| Formula | Case | Theory | Remark | Nearest-neighbour distance from the molecule's Mo to surface Ir [Å] | Nearest-neighbour distance from the molecule's Cl to surface Ir [Å] | Nearest-neighbour distance from the molecule's O to surface Ir [Å] | Adsorption-induced elongation of the molecule's longest-stretched Mo-Cl bond [%] | net charge of the adsorbed molecule by Bader charge analysis [e] |
|---|---|---|---|---|---|---|---|---|
| clean (111) facet of Ir | MoOCl4 adsorbed, A = 1.02 nm² per cell | r2SCAN+rVV10 | a lower, reacted state exists; the adsorbed molecule has a nearly broken bond | 2.49 | 2.36 | 2.05 | 23 | -0.67 |